{"compound": "Y3Zn11", "space_group": "Immm", "method": "DFT-r2SCAN", "Δa/a (%) per 1% ΔV/V": 0.29, "Δb/b (%) per 1% ΔV/V": 0.39, "percentage lattice strain Δc/c at 1% volume dilatation": 0.32}